Calculated properties

According to r2SCAN, Ga2ZnLa in #63 has a σ_abs/V for a small spherical nanoparticle in water at λ = 400–700 nm of 13 μm²/μm³ and a σ_abs/V for a small spherical nanoparticle in water at λ = 700–1350 nm of 3.9 μm²/μm³. At the r2SCAN level, AlZr2Ge3 in #38 shows a σ_abs/V for a small spherical nanoparticle in water at λ = 400–700 nm of 9.4 μm²/μm³ and a σ_abs/V for a small spherical nanoparticle in water at λ = 700–1350 nm of 4.7 μm²/μm³.